Crystal; Space group; Functional; Plasma frequency ωp [eV]; r.m.s. Fermi speed [×10⁵ m/s]; ρ·λ [×10⁻¹⁶ Ω m²]; Plasma frequency along the direction where it is lowest [eV]; Largest principal plasma frequency [eV]; Electrical resistivity times electron mean free path (ρ·λ) for transport along the best axis [×10⁻¹⁶ Ω m²]
La2Pt3ZnAl4; P-4m2, no. 115; DFT-r2SCAN; 4.09; 4.16; 13.6; 2.48; 4.69; 10.5
HfRh6As4; P-6m2, no. 187; DFT-r2SCAN; 2.60; 2.89; 22.7; 2.26; 3.18; 15.3
Y2FeCo2; Immm, no. 71; DFT-r2SCAN; 2.69; 2.83; 20.1; 2.34; 3.07; 15.5
Sr2Cu4InGe3; P-4m2, no. 115; DFT-r2SCAN; 5.22; 7.04; 13.2; 4.46; 5.56; 11.6
Ni3AgZn4; R-3m; DFT-r2SCAN; 6.31; 6.45; 8.28; 6.21; 6.36; 8.12
LaMg4Ni2; Cmmm, no. 65; DFT-r2SCAN; 4.64; 5.31; 12.8; 4.25; 4.97; 11.5
alpha-ZrSi; Pnma; DFT-r2SCAN; 2.84; 4.96; 31.6; 2.81; 2.87; 30.6
La3Au2Si3; Cmcm; DFT-r2SCAN; 2.06; 2.17; 27.0; 1.70; 2.44; 19.6
LaCo6Sn4; P-6m2, no. 187; DFT-r2SCAN; 3.35; 4.69; 25.6; 3.01; 3.94; 19.6
Am2Se2S; Cmcm, no. 63; r2SCAN+rVV10; 1.42; 1.50; 43.7; 1.17; 1.69; 33.8
Nb4CuC2S; P-6m2, no. 187; DFT-r2SCAN; 3.25; 4.73; 22.8; 3.00; 3.36; 21.0
CaFe2Al; Pmma; DFT-r2SCAN; 3.85; 4.22; 17.4; 3.37; 4.16; 13.6
HfV2Ga4; I4/mmm, no. 139; DFT-r2SCAN; 2.00; 3.84; 48.4; 1.25; 2.29; 37.0
MgRuP; Pnma; DFT-r2SCAN; 3.69; 4.35; 16.7; 3.11; 4.63; 10.7
Er3Co2Ge4; C2/m, no. 12; DFT-r2SCAN; 2.23; 2.76; 30.1; 1.74; 2.58; 23.9
RhB (rhodium monoboride); Pnma, no. 62; DFT-r2SCAN; 1.20; 2.40; 88.5; 1.13; 1.32; 87.6
MgNi7P2; I4/mmm, no. 139; DFT-r2SCAN; 3.86; 4.10; 14.9; 3.81; 3.98; 14.9
LaPt2Al4; Pnma, no. 62; DFT-r2SCAN; 3.60; 5.14; 20.6; 2.46; 5.10; 11.1
V2MnRh9; P4/mmm; DFT-r2SCAN; 4.59; 3.79; 10.1; 3.53; 5.04; 8.37
AgAu6Al; P4/mmm, no. 123; DFT-r2SCAN; 7.52; 11.2; 10.0; 7.51; 7.54; 9.64
MgBi2; C2/m, no. 12; r2SCAN+rVV10; 5.69; 9.37; 15.7; 2.94; 8.00; 9.04
Zr6NiP2; P-62m, no. 189; DFT-r2SCAN; 3.12; 3.10; 16.3; 2.21; 4.40; 8.39
Sc5Sn3S; P63/mcm, no. 193; DFT-r2SCAN; 1.65; 2.04; 39.2; 1.58; 1.78; 30.5
Ni5Si; Cm, no. 8; DFT-r2SCAN; 4.13; 2.47; 8.97; 3.83; 4.57; 6.83